{"formula": "a free-standing (101) film of 8 cation layers cut from polar orthorhombic (Pca21) ZrO2", "case": "polar axis c, at -3% biaxial strain, with 1 × (OH⁻ added on the positive face and H⁺ added on the negative face) per 35 Å² cell", "xc": "r2SCAN+rVV10", "remark": "not checked against measurements", "average bond length d_avg of O coordinated to 2 metal atoms at the surface with negative polarization charge [Å]": 1.97, "average Bader charge of O bonded to 2 cations at the negative polar face [e]": -1.25, "average bond length d_avg of O coordinated to 3 metal atoms at the surface with negative polarization charge [Å]": 2.13, "average Bader charge of O bonded to 3 cations at the negative polar face [e]": -1.31, "average cation–OH bond length for 2-fold coordinated OH on the negative polar surface [Å]": 2.22, "average Bader charge of OH coordinated to 2 cations on the negatively polarized surface [e]": -0.71}
{"formula": "freestanding (001)-oriented HfO2 thin film 8 cation layers thick, cut from the ferroelectric orthorhombic Pca2_1 phase", "case": "Ps along c, 1 × (OH⁻ on the + face, H⁺ on the − face) adsorbed per cell of area 26 Å²", "xc": "r2SCAN+rVV10", "remark": "not checked against measurements", "average bond length d_avg of O coordinated to 2 metal atoms at the surface with negative polarization charge [Å]": 2.00, "average Bader charge of O bonded to 2 cations at the negative polar face [e]": -1.25, "average bond length d_avg of O coordinated to 3 metal atoms at the surface with negative polarization charge [Å]": 2.16, "average Bader charge of O bonded to 3 cations at the negative polar face [e]": -1.35, "average cation–OH bond length for 2-fold coordinated OH on the negative polar surface [Å]": 2.16, "average Bader charge of OH coordinated to 2 cations on the negatively polarized surface [e]": -0.67}
{"formula": "free-standing Hf0.5Zr0.5O2 slab (parent phase: antipolar orthorhombic Pbca, orientation: (010), cation layers: 6)", "case": "indexed on a 10.0 × 5.2 × 5.1 Å cell, Hf and Zr in alternate planes, in-plane lattice relaxed, with areas as cut, bare", "xc": "r2SCAN+rVV10", "remark": "not checked against measurements", "average bond length of 2-fold coordinated O at the surface with the higher vacuum level [Å]": 1.96, "mean atoms-in-molecules (AIM) charge per O atom bonded to 2 cations at the face whose vacuum level lies higher [e]": -1.21, "average bond length of 3-fold coordinated O at the surface with the higher vacuum level [Å]": 2.09, "mean atoms-in-molecules (AIM) charge per O atom bonded to 3 cations at the face whose vacuum level lies higher [e]": -1.33, "average bond length of 4-fold coordinated O at the surface with the higher vacuum level [Å]": 2.27, "mean atoms-in-molecules (AIM) charge per O atom bonded to 4 cations at the face whose vacuum level lies higher [e]": -1.38}